Calculated properties

## wurtzite ZnO with Sc on 12.5% of the cation sites and compensating vacancies on 6.25% of the cation sites, stress-free, one quasi-random Zn39Sc6O48 cell, uniform polarization reversal through the layered hexagonal structure
r2SCAN results
c-axis spontaneous polarization, half the polarization change on switching: 68.5 μC/cm2

## wurtzite Al$_{0.75}$Sc$_{0.25}$N:O with 6.25% anion-site substitution and 2.08% of cation sites vacant for charge compensation, (0001) film, +1% biaxial strain, Al$_{35}$Sc$_{12}$N$_{45}$O$_3$ SQS cell, homogeneous polarization switching via the h-BN-like structure
LDA results
c-axis spontaneous polarization, half the polarization change on switching: 106.2 μC/cm2